Simulation summary

compound & symmetry & case & method & calculated band gap [eV] \\
\hline
Au2CuIn3Sn6 & P3m1 & +1.6% biaxial strain in the (0001) plane & PBE+D3 & 0.0 \\